DFT results

formula; space group; system; method; remark; result
barium zinc oxysulfide; Cmcm; holes; HSE06 + SOC; -; "maximum PF/τ at room temperature 4.8 ×10¹⁰ W/(m K² s); maximum PF/τ at 600 K 12 ×10¹⁰ W/(m K² s); maximum PF/τ at 900 K 25 ×10¹⁰ W/(m K² s)"
Al5 Cu1 Te8; C2; -; r2SCAN and r2SCAN+rVV10; -; static dielectric constant κ 9.8
Cs2 Ni3 S4; P63/mmc; -; r2SCAN + SOC; The undoped crystal's own electrons and holes change the coefficient by 10 μV/K or more up to 10¹⁹ per cm³ at 900 K, and the second set's often at heavier doping and lower temperature too. Those values, of which some even have their sign reversed, hang on the gap, and on giving electrons and holes the same relaxation time. r2SCAN usually makes a gap too narrow. HSE06 gives these bands a gap of 2.37 eV; "intrinsic σ/τ at 600 K 0.00049 ×10¹⁸ per Ω m s; intrinsic σ/τ at 900 K 0.026 ×10¹⁸ per Ω m s"
Ba1 Ca1 Te4; P4/nbm; -; r2SCAN+rVV10; -; "max. phonon frequency 205 1/cm; maximum longitudinal phonon frequency at the Gamma point 205 1/cm; arithmetic mean of the phonon frequencies 99 1/cm; equivalent Debye temperature for the first phonon frequency moment 190 K; largest phonon DOS gap 10 1/cm; zero-point energy 18.5 meV atom⁻¹"
Mo2 Nb3 Ta2; R-3m; -; PBEsol + SOC; -; "plasma frequency 6.4 eV; root mean square electron velocity on the Fermi surface 0.51 ×10⁶ m/s; ω_log 17 meV; ħω̄_2 20 meV; product λ⟨ω²⟩ of electron-phonon coupling strength and mean-square phonon energy 230 meV²; energy below which phonons contribute 50% of the EPC constant λ 19 meV"
Ga1 Nb1 Pt1; F-43m; holes; r2SCAN + SOC; The undoped crystal's own electrons and holes change the coefficient by 10 μV/K or more up to 10¹⁸ per cm³ at 600 K and up to 10¹⁹ at 900 K, and the second set's often at heavier doping and lower temperature too. Those values hang on the gap, and on giving electrons and holes the same relaxation time. HSE06 gives these bands a gap of 0.92 eV; "S at carrier concentration 1e+18 cm⁻³ and T = 300 K 460 uV/K; S at carrier concentration 1e+19 cm⁻³ and T = 300 K 278 uV/K; S at carrier concentration 1e+20 cm⁻³ and T = 300 K 163 uV/K; S at carrier concentration 1e+21 cm⁻³ and T = 300 K 59 uV/K"
Bi3 Ga1 S6; Cmc21; -; r2SCAN and r2SCAN+rVV10; -; "refractive index for polarisation parallel to the a-axis 3.364; refractive index for light polarized along the b axis 3.276; refractive index n_c (E ∥ c) 3.313"
Mg1 O4 Ru1; P21/c; at 600 K; r2SCAN meta-GGA; -; "lattice thermal conductivity along the a axis 3.3 W/(m K); κ_lat (b axis) 4.3 W/(m K); κ_L along c 5.5 W/(m K)"